bare monoclinic HfO2(-111), reaction WF6 → WF5* + F* (dissociative adsorption), 1.31 nm² cell / r²SCAN+rVV10 / length of the new W-O bond in the product: 1.77 Å / length of the new F-Hf bond in the product: 1.91 Å